First-principles data

r2SCAN on r2SCAN+rVV10 geometries predicts that a surface Mo atom (bonded to 10 Mo, and to F of the adsorbate; level with the adsorbate-free surface's top heavy atom; one of 7 alike) beside the adsorbed product of the step WF4* → WF3* + F* (earlier: WF6 dissociates at its bond to F, then the fragment gives F to the face) on clean Mo(110) surface (0.89 nm⁻² coverage) (remark: the product may have lower forms) has a Bader charge of Mo (ground state) of 0.17 e, a Bader charge of Mo (with the core hole, counting its charge) of -0.25 e and a range of the initial-state Mo 3d5/2 shifts over the like atoms (highest less lowest) of 0.26 eV.